First-principles data

| compound | space group | system | theory | remark | result |
|---|---|---|---|---|---|
| B4 ZnO | - | As incorporated on the Zn sublattice (As_{Zn}), N_defect = 1e20 cm^-3, charge state +1, free-carrier scattering omitted | PBEsol (partly with r²SCAN force constants) + T-matrix and Boltzmann transport | the same calculation in r2SCAN missed its lab check on dopants that give free carriers; the defect's scattering is probably a little low; the longest shear waves are probably too slow; rough, as an atom is too loosely held to be harmonic; rough, as it relaxed to another structure than r2SCAN's; that move may be an artifact of one k-point | mean phonon relaxation rate due to defect scattering at 0.5 THz 8.6 ns⁻¹; mean phonon relaxation rate due to defect scattering at 1 THz 220 ns⁻¹ |
| H-covered 4H-SiC(0001) | - | reaction SiH4(g) + H* → SiH3* + H2(g) (exchange with a surface group; the molecule's Si atom gives one of its own H atoms to the leaving group, and takes the surface's) at a surface Si atom, 0.98 nm² slab cell | r²SCAN+rVV10 | not checked against measurements | pre-reaction adsorption energy, negative when bound -0.13 eV; overall reaction energy, from separated reactants to separated products 1.84 eV; ΔE_rxn from the separated reactants to the adsorbed products, prior to desorption 1.81 eV; desorption energy of the gas-phase product 0.03 eV |
| SiO2 (amorphous, low density) | - | reaction Si-O + H2O → Si-OH + H-O of one molecule with one Si-O bond, in the reactant complex for cleavage of one typical Si–O bond (length 1.63 Å, Si–O–Si angle 136°, Si center bound to 4 O, departing O to 2 Si) | r²SCAN+rVV10 | the glass is a bond-switching model | net Bader charge of the silicon atom under attack 3.26 e; atoms-in-molecules (AIM) net charge of the leaving oxygen -1.63 e; Bader charge on the O atom of the molecule -1.27 e; Bader charge q(H) of the transferred atom 0.65 e |
| the gas-phase dissociative electron attachment e⁻ + MoH2F → MoH2⁻ + F | - | - | r²SCAN-D4//ωB97X-D3(BJ) | not checked against measurements | reaction threshold energy from thermochemistry at 0 K 4.28 eV |
| amorphous InGaZnO4 generated with a cooling rate of 3 K/ps | - | In atom (neighbours O at 2.05, 2.07, 2.08, 2.20 and 2.29 Å; nearest metal Zn at 3.15 Å; 2.67 Å from the defect) at interstitial H (charge +1; as a hydroxyl; nearest metals In at 2.5 Å, In at 2.7 Å, In at 2.7 Å, Zn at 2.7 Å and Ga at 2.7 Å) | LAK ΔSCF on r²SCAN geometries | not checked against measurements; a learned potential made the glass; without the cell's charged background, about 0.2 eV higher per unit of positive charge | In 3d core-level shift (CLS) from the mean In binding energy in the pristine film 0.46 eV |
| Ca-Mg-Pt compound Ca2MgPt2 | No. 71 | - | PBEsol + Boltzmann transport | the same calculation in r2SCAN missed its lab check | a-axis phonon-limited resistivity at 673 K 17.9 μΩ-cm; ρb(673 K), phonon-limited 18.5 μΩ-cm; c-axis phonon-limited resistivity at 673 K 27.6 μΩ-cm; ρph,avg at 673 K (average over directions) 20.5 μΩ-cm |
| baddeleyite (ZrO2) | - | O monovacancy (V_{O}), O site, CN = 3 (Zr), d_avg = 2.09 Å, M = 1 μB (q = +1), 0 μB (q = 0), metastable at q = 0 | HSE | such barriers missed their lab check, and real ones can be far lower | classical e⁻ capture barrier (CCD curve crossing, q_initial = +1) 0.03 eV; Marcus-theory energy barrier to electron capture, initial charge +1 0.02 eV |
| M-phase (P21/c) HfO2 (010) film with 6 layers of metal ions and vacuum on both sides | - | adsorbate: O as peroxide, atoms added per face per cell: 2, cell area: 26 Å² | r²SCAN+rVV10 | not checked against measurements; the k-mesh can miss a band edge | electron affinity measured from the bulk EC to the mean of the two surface vacuum levels 3.60 eV |
| W | Im-3m | Mo on W's site | PBEsol + defect scattering theory | spin-orbit coupling would change it | specific residual resistivity (dilute limit) 0.064 μΩ cm per at.% |
| Si3N4(0001) (β phase, NH2: 6.0 nm⁻², NH: 6.0 nm⁻²) | - | Cl atom (in BCl2H5HfN3; bonded to B; one of 2 alike) of the adsorbed product of the step Hf-N-H* + BCl3 → Hf-N-BCl2* + HCl (earlier: HfCl4 binds at N-H and loses Cl as HCl, then NH3 replaces the grafted group's Cl with NH2, releasing HCl (three times)), surface coverage 0.67 nm⁻² | HSE06 ΔSCF on r²SCAN+rVV10 geometries | its lab check passed, but had no case like this; the product may have lower forms | Cl 2p3/2 BE (vs. E_vac of the adsorbate-free surface, one-point calibration to experiment) 202.17 eV |
| CH2C adsorbed on Si-terminated C49-TiSi2(021) (axes a < c < b) | - | - | rev-vdW-DF2 | - | shortest interfacial C–Si bond, adsorbate C to surface Si 1.84 Å; shortest interfacial C–Ti bond, adsorbate C to surface Ti 2.28 Å; C–C bond distance in the adsorbate 1.51 Å; length of the C–H bond in the adsorbed state 1.10 Å |
| H_i close to the Si(001)–Al2O3 boundary | - | 6.4 Å into the amorphous Al2O3 from interface 2, the lower (001) face of Si against Al2O3, bonded to 1 O at charge +1, bonded to 2 Al at charge -1 | HISS | one site in one model; the same calculation in HSE06 missed its lab check | trap energy ET − EV for the +1/-1 transition, referenced to the Si valence band 1.14 eV |
| hydrogen-terminated silicon (110) with one Si-H bond per top-layer atom | - | etch step (*Si)(*SiH)SiH2 + H(g) → (*Si)SiH3 + *SiH• (H• breaking the Si-Si chain bond; once the site has reacted with 1 H2), periodic slab with a lateral area of 1.25 nm² | RPBE//r²SCAN+rVV10 | not checked against measurements; other bonds change too | energy change on forming the product from the separated reactants -0.76 eV |
| product complex of the gas-phase silylation Ni(CH2CHCH2)Cp + SiH4 → Ni(CH2CHCH2)(SiH3) + CpH | - | spin singlet | PW6B95-D3(BJ)//ωB97X-D3(BJ) | not checked against measurements | enthalpy at 298 K with respect to the infinitely separated reactants 29.6 kJ/mol |
| free-standing (110) film of 10 cation layers cut from zinc blende (F-43m) AlN | - | 4.4 x 4.4 x 4.4 Å reference cell for hkl, uncovered surfaces | r²SCAN+rVV10 | not checked against measurements | mean effective coordination number CN_eff for cation plane 1 from the top surface and its counterpart from the bottom surface 3.0; mean effective coordination number CN_eff for cation plane 2 from the top surface and its counterpart from the bottom surface 4.0; mean effective coordination number CN_eff for cation plane 3 from the top surface and its counterpart from the bottom surface 4.0; mean effective coordination number CN_eff for cation plane 4 from the top surface and its counterpart from the bottom surface 4.0; mean effective coordination number CN_eff for cation plane 5 from the top surface and its counterpart from the bottom surface 4.0 |
| Cu-doped Σ5 (001) twist grain boundary in fcc Rh | - | 1 solute atom per 0.72 nm² | r²SCAN | not checked against measurements | segregation energy to the free surface, referenced to a substitutional solute in bulk Rh, most favourable site on either fracture surface (negative favours segregation) -0.51 eV |
| a single Cu adatom on Ru(0001) with Ir in a quarter of its top layer | - | - | transition-state theory on RPBE with r²SCAN+rVV10's prefactor | not checked against measurements; the added element's arrangement is assumed | surface-diffusion hop rate per path, lowest-barrier direction, 25 °C 1e+10 s⁻¹; surface-diffusion hop rate per path, lowest-barrier direction, 100 °C 2.9e+10 s⁻¹; surface-diffusion hop rate per path, lowest-barrier direction, 250 °C 9.9e+10 s⁻¹ |
| amorphous mixed oxide of indium, gallium and zinc in the atomic proportions 10:1:1 | - | O atom (bonded to 4 In; 3.34 Å from the defect) at an O vacancy (charge 0; the missing O was bonded to 3 In; nearest metals In at 1.9 Å, In at 2.0 Å, In at 2.3 Å, In at 3.5 Å and In at 3.8 Å) | HSE06 on r²SCAN geometries | such values missed their lab check; a learned potential made the glass; it may ionize in a larger cell | ¹⁷O quadrupolar coupling constant C_Q 2.71 MHz |
| V_O near the a-Al2O3/a-InGa3Zn2O8 interface | - | 1.9 Å into the amorphous Al2O3 from interface 2, total charge +2, reaction: H in the O vacancy + H on a nearby anion → the vacancy + H2 | HSE06 + transition-state theory with a kT/h prefactor | one path at one site in one model; not checked against measurements | log10(kf/s⁻¹) with zero-point energy correction at 125 °C -0.1; log10(kf/s⁻¹) with zero-point energy correction at 400 °C 5.5; log10 of the ZPE-corrected reverse rate constant in s⁻¹ at 125 °C 5.1; log10 of the ZPE-corrected reverse rate constant in s⁻¹ at 400 °C 8.6 |
| intermediate minimum on the potential energy surface for the gas-phase ligand exchange MoF6 + AlH(CH3)2 → MoHF5 + Al(CH3)2F | - | singlet spin state, old bonds retained alongside the new | ωB97X-D3(BJ) | - | separation of the aluminum and fluorine atoms between which the reaction forms a bond 1.76 Å; Al–F Mayer BO (bond made in the reaction) 0.67 |
| Zr-Ni-Sn compound Zr2Ni2Sn | No. 127 | r2SCAN-relaxed structure | PBEsol + Boltzmann transport with a constant mean free path | the same calculation in r2SCAN missed its lab check; the mean Hall coefficient's sign depends on the scattering that is assumed; so anisotropic that a polycrystal's value can lie far from the mean | initial slope dρ_H/dB of the ordinary Hall resistivity for B ∥ a at 295 K (negative if electron-like) 0.657 ×10⁻¹⁰ m³/C; ordinary Hall coefficient R0 in the low-field limit (T = 295 K, H ∥ c, negative for electrons) 3.44 ×10⁻¹⁰ m³/C; ordinary RH at 295 K (low-field limit, directional average, negative if electron-like) 1.58 ×10⁻¹⁰ m³/C |
| lanthanum-doped wurtzite AlN (8.33% of cation sites) | - | (0001) film with εxx = εyy = -3% in the film plane, one Al44La4N48 SQS supercell, all dipoles reversed together via the layered hexagonal structure | HSE06 on r²SCAN+rVV10 geometries | not checked against measurements | barrier height for polarization switching 574.5 meV per formula unit |
| molybdenum silicide (MoSi2) | No. 139 | self-supporting film (orientation (110), thickness 1.81 nm), 8 atomic planes, ordered array of 5.6 H adatoms per nm² on the upper surface, at 300 K, current flow in the [1-10] direction | r²SCAN | not checked against measurements | ballistic Landauer conductance per unit width at μ − EF = -0.2 eV 7.22 G₀/nm; ballistic Landauer conductance per unit width at μ − EF = -0.1 eV 5.41 G₀/nm; ballistic Landauer conductance per unit width at μ − EF = +0.1 eV 6.74 G₀/nm; ballistic Landauer conductance per unit width at μ − EF = +0.2 eV 7.83 G₀/nm |
| C | No. 227 | migration of the Fe interstitial, path: the lowest for long-range travel, charge 0 | r²SCAN | a rival form or path lies close; this method missed its lab check | pressure derivative of the migration barrier, dE_m/dP 1.6 Å^3; ∂Em/∂ε_biax in the (001) plane, tensile strain positive -82 meV/%; min. dE_m/dε over orientations (uniaxial stress ∥ [110], tensile ε > 0) -179 meV/%; upper limit over orientations of the slope of hopping barrier versus tensile strain, uniaxial loading along [110] 98 meV/% |